Simulation summary

When GeO4Zr in Cmmm (+3% biaxial strain in the (001) plane, other dimensions held) is calculated with PBEsol, the strain energy per atom is 26.16 meV per atom and the mean biaxial stress (tension positive) is 11.51 GPa.
When CsH2K4RbTe2 in I4/mmm (-1.5% uniaxial strain along [110]) is calculated with PBEsol, the strain energy per atom is 0.658 meV per atom and the uniaxial stress σ (positive in tension) is -0.440 GPa.
When Br2ILa in Cmc21 (+1% uniaxial strain along [100]) is calculated with CHGNet 0.3.0+D3(BJ) (machine-learned potential) (remark: doubtful: it relaxed to a cell whose proportions differ from the given one's by over 8%), the strain energy per atom is 0.163 meV per atom and the uniaxial stress σ (positive in tension) is 0.175 GPa.
When AlN in F-43m (+1.5% biaxial strain in the (001) plane) is calculated with mBEEF, the strain energy per atom is 4.152 meV per atom and the mean biaxial stress (tension positive) is 4.385 GPa.